DFT results

According to r2SCAN+rVV10, the band of the rock of CH3 bonded to O (6 modes per cell) at the reacting site before the step O-Hf(OMe)3* → O-HfH(OMe)2* + H2C=O (earlier: Hf(OMe)4 monomer binds at O-H and loses OMe as MeOH) on α-cristobalite SiO2(101) with 4.9 single silanols per nm² (1.6 nm² cell) (remark: not checked against measurements) has an IR band intensity per simulation cell (electric field along the surface normal) of 6.8 km/mol.

According to r2SCAN+rVV10, the band of the wag of SiH2 bonded to C and Ge (mixed with the rock of CH3 bonded to Si; Si-C stretch of CH3 bonded to Si; one mode per cell) at the reacting site after the step SiH3CH3(g) → SiH2CH3* + H* (at neighbouring atoms of two dimers in one row (bare Si and bare Ge)) on clean Si(001)-2×1 (2.4 nm² cell) (remark: not checked against measurements; the product may have lower forms) has an IR band intensity per simulation cell (electric field along the surface normal) of 4.6 km/mol.